According to DFT (PBE), HfC (P6<sub>3</sub>mc) has an E<sub>f</sub> of -0.5 eV atom⁻¹. Experimentally, HfC (B1, Fm-3m) has a formation enthalpy of -230.3 kJ/mol (298 K).
According to r²SCAN+D3(BJ), PtHfSe<sub>2</sub>Te<sub>2</sub> (P2/m) has an E<sub>f</sub> of -0.8 eV atom⁻¹.
According to DFT (PBE), ZnCu<sub>2</sub>SiO<sub>4</sub> (P-3m1) has an E<sub>f</sub> of -1.0 eV atom⁻¹.
At the BLYP level, W2Sn2Se3Te5 (P3m1) (remark: doubtful: it includes the strain energy of another functional's geometry) shows an E<sub>f</sub> of 0.1 eV atom⁻¹.
At the DFT (PBEsol) level, HfZr3Se8 (P1) shows an E<sub>f</sub> of -1.3 eV atom⁻¹.
According to PBE+D3(BJ), Sn<sub>3</sub>N<sub>4</sub> (P31c) (remark: doubtful: it includes the strain energy of another functional's geometry) has an E<sub>f</sub> of 0.2 eV atom⁻¹.
According to DFT (PBE), α-cristobalite SiO<sub>2</sub> has an E<sub>f</sub> of -2.7 eV atom⁻¹. Experimentally, it has a formation enthalpy of -909.5 kJ/mol (α-cristobalite, 298 K).
According to PBEsol+D3(BJ), SnO<sub>2</sub> (R32) has an E<sub>f</sub> of -1.3 eV atom⁻¹. When SnO2 (tetragonal, P42/mnm) is measured, the formation enthalpy is -577.6 kJ/mol (298.15 K).
At the DFT (PBEsol) level, Ge<sub>3</sub>SSe<sub>2</sub> (P-3m1) shows an E<sub>f</sub> of -0.2 eV atom⁻¹.
According to DFT (PBEsol), CuAgRu (P3m1) has an E<sub>f</sub> of 0.3 eV atom⁻¹.
At the SevenNet-l3i5 (machine-learned potential) level, SnHfGe<sub>2</sub>O<sub>8</sub> (I-4) shows an E<sub>f</sub> of -2.0 eV atom⁻¹.
At the r2SCAN meta-GGA level, NiCoPt<sub>2</sub>Si<sub>8</sub> (R3m) (remark: doubtful: it includes the strain energy of another functional's geometry) shows an E<sub>f</sub> of -0.4 eV atom⁻¹.
At the DFT (PBEsol) level, a 2D slab of VZrSe<sub>2</sub>Te<sub>2</sub> shows an E<sub>f</sub> of -0.7 eV atom⁻¹.
At the DFT (PBEsol) level, ordered Ta<sub>0.8</sub>Nb<sub>0.2</sub>P (P-6m2) shows an E<sub>f</sub> of -1.0 eV atom⁻¹.
At the TPSS level, Ge2Si3C5 (R3m) (remark: doubtful: it includes the strain energy of another functional's geometry) shows an E<sub>f</sub> of -0.1 eV atom⁻¹.
According to DFT (PBEsol), NbBiBa<sub>2</sub>O<sub>6</sub> (P4/mmm) (remark: doubtful: it includes the strain energy of another functional's geometry) has an E<sub>f</sub> of -2.4 eV atom⁻¹.